DFT results

hexagonal Y3Nb2Si3 (space group P6_3/mcm, No. 193)
functional: GGA-PBE
magnetic moment: 0.00 μB per atom

tetragonal Ba3Nd8CdPd4O20 (space group I4, No. 79)
functional: r²SCAN
remark: 4f moments left out
magnetic moment: 0.00 μB per atom